Calculated properties

Within HSE06 with r²SCAN's spin-orbit shift, Mg(OH)2 on MoSSe is found to have a calculated band gap E$_g$ of the bottom layer of 1.94 eV and a calculated band gap E$_g$ of the top layer of 4.69 eV.

a MoSTe/PtSeTe van der Waals heterostructure was studied in HSE06 with r²SCAN's spin-orbit shift, where its calculated band gap E$_g$ of the bottom layer equals 1.13 eV and its calculated band gap E$_g$ of the top layer equals 1.49 eV.

Within HSE06 with r²SCAN's spin-orbit shift, a LaOBr/PtSeTe van der Waals heterostructure is found to have a calculated band gap E$_g$ of the bottom layer of 1.13 eV and a calculated band gap E$_g$ of the top layer of 5.54 eV.

Within HSE06 with r²SCAN's spin-orbit shift, a ZrS$_2$/WSSe van der Waals heterostructure is found to have a calculated band gap E$_g$ of the bottom layer of 1.90 eV and a calculated band gap E$_g$ of the top layer of 1.98 eV.

Within HSE06 with r²SCAN's spin-orbit shift, a WSeTe/ZrS$_2$ van der Waals heterostructure (remark: unreliable, as it has next to no gap) is found to have a calculated band gap E$_g$ of the bottom layer of 1.98 eV and a calculated band gap E$_g$ of the top layer of 1.49 eV.

Within HSE06 with r²SCAN's spin-orbit shift, a BiTeI/WSe$_2$ van der Waals heterostructure is found to have a calculated band gap E$_g$ of the bottom layer of 1.72 eV and a calculated band gap E$_g$ of the top layer of 1.17 eV.

Within HSE06 with r²SCAN's spin-orbit shift, HfSSe on HfS3 is found to have a calculated band gap E$_g$ of the bottom layer of 1.94 eV and a calculated band gap E$_g$ of the top layer of 1.41 eV.

InOCl on GaS was studied in HSE06 with r²SCAN's spin-orbit shift, where its calculated band gap E$_g$ of the bottom layer equals 3.30 eV and its calculated band gap E$_g$ of the top layer equals 4.25 eV.